First-principles data

r2SCAN on HSE06 geometries run on monoclinic zirconia (space group #14), Si_Zr–Hf_Zr center, charge -1, spin 1/2, about C1 symmetry, nucleus: Si with 3 O at 1.66 to 1.69 Å, part of the defect and with the most spin (remark: the isotropic part lacks core polarization) finished: ²⁹Si isotropic hf coupling (A_xx + A_yy + A_zz)/3 = -1625 MHz, axial spin-dipolar term b of the ²⁹Si A-tensor (A∥ = a_iso + 2b) = -59.7 MHz
CCSD(T)//ωB97X-D3(BJ) run on gas-phase ion-pair formation e⁻ + Mg(SiMe3)Cl → Mg(SiMe3)⁺ + Cl⁻ + e⁻ (remark: not checked against measurements) finished: thermochemical reaction threshold ΔE(0 K) = 7.17 eV
r2SCAN ΔSCF on r2SCAN+rVV10 geometries run on bare monoclinic HfO2(-111), N atom (bonded to 2 C and Hf, and to Hf of the surface; one of 2 alike) of intact adsorbed Hf(NEtMe)4, coverage 0.76 per nm² (remark: not checked against measurements) finished: E_B(N 1s) − E_B(N 1s of N bonded to 2 C and one Hf in gaseous TEMAH) = -0.03 eV
CCSD(T)//ωB97X-D3(BJ) run on O-atom transfer NiCl2(g) + N2O(g) → NiOCl2(g) + N2(g) (remark: the same calculation in ωB97M-V missed its lab check on transition metals' reaction enthalpies; a large T1 diagnostic) finished: ΔH of reaction at 298 K = 54.7 kJ/mol
HSE06 on r2SCAN geometries run on amorphous GaZnO_x (Ga/Zn = 1/5), O atom (bonded to 1 Ga and 3 Zn; 3.67 Å from the defect) at an O vacancy (charge 0; the missing O was bonded to 1 Ga and 2 Zn; nearest metals Ga at 1.5 Å, Zn at 1.5 Å, Zn at 1.8 Å, Ga at 3.1 Å and Zn at 3.2 Å) (remark: such values missed their lab check; a learned potential made the glass; the sign means little, as η is near 1) finished: ¹⁷O quadrupole coupling constant (C_Q) = 2.81 MHz
optB86b-vdW run on 2D heterojunction of monolayer PtS2 and polar α-In2Se3-structured monolayer Ga2S3, (1×1)/(1×1) cell, lattice mismatch taken up by the polar layer, its dipole and fourfold-coordinated side facing PtS2 (remark: not checked against measurements; this method probably binds layers somewhat too strongly) finished: E_b = 20.98 meV/Å^2
r2SCAN with HSE06 band edges run on α-quartz germanium dioxide, Mo_i defect, at the chemical-potential limit giving the lowest formation energy, Δμ(Mo) = -1.06 eV (elemental reference) (remark: a lower state may be missing; not checked against measurements) finished: defect formation energy at the valence band maximum (q = +1) = 0.64 eV
harmonic transition-state theory on RPBE//rev-vdW-DF2 run on bond-breaking step CH3OH* → CH2OH* + hydrogen adatom on iridium (111) with a preadsorbed CO density of 7.8 nm⁻², 1.03 nm² of surface per periodic cell (remark: the layer rearranges into a higher form than its reference, and a lower one may exist) finished: log10 of the backward rate constant in site⁻¹ s⁻¹ at 300 °C and unit coverages = 5.5, decadic logarithm of the reactive sticking coefficient at 300 °C in the absence of blocking by the layer = -20.3